With RPBE//rev-vdW-DF2, we obtain for the reaction Ru(PF3)5* → Ru(PF3)4* + PF3* on Ru(0001) precovered with 7.5 O per nm² (1.59 nm² cell) (remark: this method puts whole depositions too far uphill; an adsorbed state may be short-lived) a ΔEr (each adsorbed species calculated separately) of 0.69 eV.
Calculations on the reaction MoO2Cl2 → MoO2Cl* + Cl* at a full inhibitor layer of 3-hexyne (bound by hexyne → C6H9* + ½ H2; 3.3 per nm²), less one molecule per cell, on clean (110) surface of molybdenum (1.54 nm² cell) with r2SCAN+rVV10 (remark: not checked against measurements; other bonds change too) yield a final-state energy with products adsorbed, relative to reactants at infinite separation of -4.83 eV.
Calculations on the reaction CH3CH* → CH3* + CH* on Rh(211) with rev-vdW-DF2 (remark: not checked against measurements) yield a ΔEr (each adsorbed species calculated separately) of -0.39 eV.
With ωB97M-V//r2SCAN+rVV10, we obtain for the reaction O-H* + O-GaEt2* → (O)2GaEt* + C2H6 (later ligand exchange; following O-H* + GaEt3 → O-GaEt2* + C2H6; the grafted Ga is bonded to one O and one OH of the surface) on amorphous SiO2 surface with an OH density of 4.1 nm⁻² (1.45 nm² cell) (remark: not checked against measurements; one patch of a glass that a learned potential made) a reaction energy ΔEr to the isolated products of -0.26 eV, a pre-desorption reaction energy (to adsorbed products) of -0.52 eV and a desorption energy of the gaseous product of 0.26 eV.